Calculated properties

Crystal; System; Functional; Remark; Result
o-HfO₂ (Pca21) with 6.25 cation % Sr filled layer by layer into adjacent cation planes stacked along [001] and compensating vacancies at 3.12% of the O positions; no applied stress, Hf₃₀Sr₂O₆₂ model cell, single-domain crystal, axis convention: 1 the longest axis, 3 parallel to P on the fluorite-referenced branch; DFT-LDA; not checked against measurements; "elastic constant C11 398 GPa; elastic constant C22 343 GPa; elastic constant C33 370 GPa; elastic constant C23 115 GPa; elastic constant C13 133 GPa; elastic constant C12 159 GPa"
wurtzite ZnO with Mg on 75% of the cation sites; stress-free, one quasi-random Mg36Zn12O48 cell, single domain; DFT-LDA; not checked against measurements; "elastic constant C11 207 GPa; elastic constant C12 117 GPa; elastic constant C13 107 GPa; elastic constant C33 154 GPa; elastic constant C44 52 GPa"
polar Pca2₁ phase of Hf₀.₅Zr₀.₅O₂ with 3.12 cat.% La and 3.12 cat.% Ta; zero stress, single Hf₁₅Zr₁₅LaTaO₆₄ SQS, single domain, axis 1 ∥ long axis, axis 3 ∥ P (fluorite reference); HSE06 hybrid DFT; not checked against measurements; "elastic constant C11 336 GPa; elastic constant C22 404 GPa; elastic constant C33 391 GPa; elastic constant C23 132 GPa; elastic constant C13 96 GPa; elastic constant C12 131 GPa"
wurtzite-structure Al₀.₆₇Sc₀.₃₃N with 8.33% of its cation sites occupied by Ga; (0001) film, biaxial strain ε = 0%, one Al₂₈Sc₁₆Ga₄N₄₈ quasirandom cell, no domain walls; DFT (PBEsol); not checked against measurements; "elastic constant C11 293 GPa; elastic constant C12 148 GPa; elastic constant C13 131 GPa; elastic constant C33 189 GPa; elastic constant C44 93 GPa"
vacancy-compensated Ba-doped Pca2₁ ZrO₂, Ba on 3.12% of cation sites and vacancies on 1.56% of O sites; (111)-oriented film, ε = -2% (biaxial), one Zr₃₁BaO₆₃ special quasirandom structure, monodomain, x1 along the long cell axis, x3 along P referenced to fluorite; r2SCAN meta-GGA; not checked against measurements; "elastic constant C11 384 GPa; elastic constant C22 357 GPa; elastic constant C33 354 GPa; elastic constant C23 119 GPa; elastic constant C13 118 GPa; elastic constant C12 151 GPa"
wurtzite-structure Al₀.₇₅Sc₀.₂₅N with 16.7% of its cation sites occupied by Gd; fully relaxed, single Al₂₈Sc₁₂Gd₈N₄₈ SQS, single domain; DFT (PBEsol); not checked against measurements; "elastic constant C11 246 GPa; elastic constant C12 137 GPa; elastic constant C13 124 GPa; elastic constant C33 182 GPa; elastic constant C44 80 GPa"
ZrO₂:(Ta,N) in the polar Pca2₁ phase, 3.12% cation-site Ta and 1.56% anion-site N; zero stress, single Zr₃₁TaO₆₃N SQS, single domain, axis 1 ∥ long axis, axis 3 ∥ P (fluorite reference); r2SCAN+rVV10; not checked against measurements; "elastic constant C11 376 GPa; elastic constant C22 390 GPa; elastic constant C33 380 GPa; elastic constant C23 128 GPa; elastic constant C13 110 GPa; elastic constant C12 145 GPa"
wurtzite-structure Al₀.₈₃Sc₀.₁₇N with 4.17% of its cation sites occupied by Lu; fully relaxed, single Al₃₈Sc₈Lu₂N₄₈ SQS, single domain; DFT (PBEsol); not checked against measurements; "elastic constant C11 316 GPa; elastic constant C12 141 GPa; elastic constant C13 125 GPa; elastic constant C33 249 GPa; elastic constant C44 96 GPa"